Computed values

monoclinic HfO2, N interstitial defect adjacent to a N interstitial defect, -1 charge state, S = 1/2, near-Ci symmetry; HSE06; net spin on all the Hf atoms: 0.19 electrons; net spin on all the N atoms: 0.72 electrons; net spin on all the O atoms: 0.09 electrons